Simulation summary

Ba2Mg3Si2N6 in C2/m, NM calculation; r2SCAN; density 4.31 g/cm³; cohesive energy (E_coh) 4.74 eV/atom